Q: What does optB88-vdW//rev-vdW-DF2 give for the reaction Rh(hfac)(CO)2* → Rh(CO)2* + hfac* on Rh(211) precovered with 5.6 Al per nm² (1.78 nm² cell, hfac: hexafluoroacetylacetonate) (remark: the same calculation in rev-vdW-DF2 missed its lab check on clean surfaces' barriers; DFT didn't follow the whole path)?
A: The TS energy vs. gas-phase reactant is -3.48 eV.

Q: What does optB88-vdW//rev-vdW-DF2 give for the conversion of adsorbed 1,3-cyclohexadiene into cyclo[CH2CHCHCHCHCH]* and H* on Mo(110) precovered with 10.7 F/nm² (1.12 nm² cell, chd: 1,3-cyclohexadiene) (remark: the same calculation in rev-vdW-DF2 missed its lab check on clean surfaces' barriers; the layer has a lower arrangement that the search missed; the layer rearranges into a higher form than its reference, and a lower one may exist; any barrier to entering the layer is left out)?
A: The TS energy vs. gas-phase reactant is -1.77 eV.

Q: What does optB88-vdW//rev-vdW-DF2 give for the reaction Ru(C2H5)Cp(CO)2* → Ru(C2H5)Cp(CO)* + CO* on Ru(10-15) precovered with 8.9 CO per nm² (1.69 nm² cell) (remark: the same calculation in rev-vdW-DF2 missed its lab check on clean surfaces' barriers; any barrier to entering the layer is left out)?
A: The TS energy vs. gas-phase reactant is -1.42 eV.